Simulation summary

## dissociation of adsorbed Rh(CH₂CHCH₂)(CO)₂ into adsorbed Rh(CO)₂ and CH₂CHCH₂ on the Al/Rh-terminated RhAl(110) surface bearing 7.9 H atoms per nm², A = 1.01 nm²
harmonic transition-state theory on optB88-vdW//rev-vdW-DF2 results
remark: the same calculation in rev-vdW-DF2 missed its lab check on clean surfaces' barriers; the surface itself rearranges; the layer rearranges into a higher form than its reference, and a lower one may exist; may be too fast, as any rise to the separated fragments isn't counted
log10(kf/s⁻¹) at 200 °C: -4.4
log10(kf/s⁻¹) at 300 °C: -1.3
log10(kf/s⁻¹) at 400 °C: 0.9
log₁₀ of the reaction probability per gas-surface collision at 300 °C, without blocking by the layer: -1.0